Calculations on MgPbSi2Sb4 (I-4) with GGA-PBEsol yield a density of states within about 0.2 eV of the Fermi level of 0.145 states/eV per atom.

With vdW-DF2, we obtain for Pd2PtSn (P4/mmm) ((001)-plane biaxial strain: -3%) (remark: doubtful: the average over energy may be far from the value at the Fermi level itself, and can even change the other way) a density of states within about 0.2 eV of the Fermi level of 0.254 states/eV per atom.